DFT (r2SCAN) run on Ta₂Lu₂O₇ (space group Fd3̄m) finished: wavelength at the reflectance minimum = 520 nm, R at the reflectance dip = 3 %
DFT (r2SCAN) run on MoTa₇ (space group C2/m) finished: density of states at the Fermi energy = 1.01 per eV per atom
DFT (r2SCAN) run on Sc2IrPt3Sn4 (space group P-4m2) finished: unscreened free-carrier plasma energy ħω_p = 3.71 eV, minimum unscreened plasma energy over polarizations = 3.58 eV, first (lowest) plasmon energy = 14.70 eV, fraction of incident sunlight absorbed by an opaque specimen = 44 %, light transmittance τv of a 10 nm layer = 22 %, bandwidth of hyperbolic dispersion = 0.00 eV
DFT (r2SCAN) run on PbRa₂TeO₆ (space group Fm3̄m) finished: electron effective mass m* = 0.38 m₀
r2SCAN shifted to the HSE06 gap run on SnZnF₆ (space group Fm3̄m) finished: static index of refraction (electronic only) = 1.41, electronic dielectric constant = 1.98, index of refraction at 589 nm = 1.41, constringence = 75, lowest photon energy with direct absorption coefficient α_dir ≥ 1 μm⁻¹ = 6.86 eV, calculated absorption onset energy minus bandgap = 0.83 eV
DFT (r2SCAN) run on Np₃ScNa₄N₈ (space group C2/m), 237Np Mössbauer spectrum finished: mean isomer shift δ with respect to NpAl₂ = -41 mm/s
DFT (r2SCAN) run on LaPt2SnSi (space group P4/nmm) finished: density of states at the Fermi energy = 0.54 per eV per atom
DFT (r2SCAN) run on CuPdNb₃ (space group I4mm) finished: absorption cross section per unit volume of a small sphere in water from 400 to 700 nm = 10 μm²/μm³, absorption cross section per unit volume of a small sphere in water from 700 to 1350 nm = 4.0 μm²/μm³
r2SCAN + SOC run on SnMg₂Cs₂Te₄ (space group C2/m) finished: spin-splitting energy ΔE (VB) = 0.00 meV, valence-band spin-splitting strength αv = 0.00 eV Å, conduction-band spin splitting = 0.00 meV, conduction-band spin-splitting coefficient α = 0.00 eV Å
r2SCAN+rVV10 run on Eu₂SeAt₂ (space group R3̄m) finished: magnetization M = 2.80 μB/atom
DFT (r2SCAN) run on PtIr₆Co (space group C2/m), 193Ir Mössbauer spectrum finished: average isomer shift relative to Ir metal = 0.10 mm/s
DFT (r2SCAN) run on Au₃Nb₁₃ (space group Amm2) finished: free-carrier plasma frequency = 3.72 eV, rms electron group velocity at EF = 3.61 ×10⁵ m/s, ρλ = 13.7 ×10⁻¹⁶ Ω m², min. plasma freq. = 3.54 eV, largest intraband plasma frequency = 3.84 eV, resistivity–mean free path product along the best axis = 12.8 ×10⁻¹⁶ Ω m²
r2SCAN+U run on CoCdLa₂O₆ (space group R3̄) finished: number of 3d electrons per cobalt atom in filled states = 6.9, occupied Co 3d band center relative to the valence band maximum = -3.23 eV, number of 2p electrons per oxygen atom in filled states = 4.9, occupied O 2p band center relative to the valence band maximum = -2.00 eV
hybrid DFT (HSE06) run on Be₃EuO₄ (space group P6̄2c) finished: calculated electronic band gap = 2.46 eV
DFT (r2SCAN) run on AlSc₃Se₆ (space group Cmc2₁) finished: E_form = -1.63 eV per atom
DFT (r2SCAN) run on CoTeSe (space group P2₁3) finished: number of 4p electrons per selenium atom in filled states = 4.5, occupied Se 4p band center relative to the Fermi level = -4.34 eV